Computed values

[r²SCAN] Be2 S1 Se4 Zn3 (space group R3m, No. 160), at 2 GPa: theoretical smallest direct gap = 2.608 eV
[HSE] ZnPt2In (space group Pmm2) (remark: without LO-TO splitting): highest zone-center phonon frequency = 189 cm-1
[HSE12s] SrNi2As2 (space group I4/mmm), +3% biaxial strain in the (100) plane: lowest optical phonon at the zone centre (negative if imaginary) = -38.32 cm⁻¹
[r²SCAN] Ni3InSn2 (space group P6/mmm): lattice constant a = 5.277 Å, lattice constant c = 4.230 Å, density = 8.601 g/cm³, mean distance to the nearest neighbour = 2.612 Å, shortest distance from Sn to its first shell of neighbours = 2.606 Å, longest distance from Sn to its first shell of neighbours = 2.606 Å